{"compound": "Nb2 cluster adsorbed on clean InP(110)", "system": "lowest-energy configuration found, surface reaction allowed", "method": "rev-vdW-DF2", "remark": "the same calculation in r2SCAN+rVV10 missed its lab check; may include a change of the surface itself; an atom lies within the surface; the lowest form lies wholly beneath the top layer; it reacts with the surface, and a lower structure may well be missing", "energy released per atom when isolated adatoms aggregate into the cluster (positive if exothermic) [eV]": 0.28}
{"compound": "a 2-atom Mo cluster on Si(100)-(2×1), with one H on each dimer atom", "system": "lowest form found, including any reaction with the surface", "method": "HSE06+D3(BJ)//r²SCAN+rVV10", "remark": "the same calculation in r2SCAN+rVV10 missed its lab check; an atom lies within the surface; the lowest form lies wholly beneath the top layer; it reacts with the surface, and a lower structure may well be missing", "energy released per atom when isolated adatoms aggregate into the cluster (positive if exothermic) [eV]": 0.01, "average binding energy per atom of the supported cluster, free-atom reference (positive = bound) [eV]": 3.47}
{"compound": "adsorbed Rh cluster of 2 atoms on alpha-cristobalite SiO2 (101) having 4.9 NH2 sites per nm²", "system": "putative global minimum, unreacted with the surface", "method": "rev-vdW-DF2", "remark": "the same calculation in r2SCAN+rVV10 missed its lab check; may include a change of the surface itself; an atom lies within the surface; the surface is metastable, as it has a lower form", "energy released per atom when isolated adatoms aggregate into the cluster (positive if exothermic) [eV]": 0.72, "detachment energy of one atom to an isolated adatom [eV]": 1.43, "energy per atom relative to the bulk metal [eV]": 2.92, "average binding energy per atom of the supported cluster, free-atom reference (positive = bound) [eV]": 3.19}
{"compound": "a 6-atom Fe cluster on bare RuAl(110)", "system": "lowest form found, unreacted with the surface", "method": "r²SCAN+rVV10", "remark": "this method missed its lab check; the program warned about an electronic state; the slab's magnetism may be an artefact; its magnetic state differs between methods", "energy released per atom when isolated adatoms aggregate into the cluster (positive if exothermic) [eV]": 0.27, "detachment energy of one atom to an isolated adatom [eV]": 0.55, "energy per atom relative to the bulk metal [eV]": 0.45, "average binding energy per atom of the supported cluster, free-atom reference (positive = bound) [eV]": 4.43, "ΔE of fission into supported clusters of size 4 and 2 [eV]": 0.90, "ΔE of fission into supported clusters of size 3 and 3 [eV]": 1.08}
{"compound": "supported Ag_6 cluster on NH2- and NH-covered β-Si3N4(10-10) (4.5 and 4.5 per nm², respectively)", "system": "putative global minimum, unreacted with the surface", "method": "PBEsol", "remark": "the same calculation in r2SCAN+rVV10 missed its lab check; may include a change of the surface itself", "energy released per atom when isolated adatoms aggregate into the cluster (positive if exothermic) [eV]": 1.38, "detachment energy of one atom to an isolated adatom [eV]": 1.80, "energy per atom relative to the bulk metal [eV]": 1.17, "average binding energy per atom of the supported cluster, free-atom reference (positive = bound) [eV]": 1.92, "ΔE of fission into supported clusters of size 4 and 2 [eV]": 0.37, "ΔE of fission into supported clusters of size 3 and 3 [eV]": 1.22}
{"compound": "a 2-atom Rh cluster on bare C54-TiSi2(001)", "system": "lowest form found, including any reaction with the surface", "method": "r²SCAN+rVV10", "remark": "this method missed its lab check; may include a change of the surface itself; it reacts with the surface, and a lower structure may well be missing; the thin slab distorts; the surface is metastable, as it has a lower form", "energy released per atom when isolated adatoms aggregate into the cluster (positive if exothermic) [eV]": -0.05, "energy per atom relative to the bulk metal [eV]": -1.90, "average binding energy per atom of the supported cluster, free-atom reference (positive = bound) [eV]": 7.69}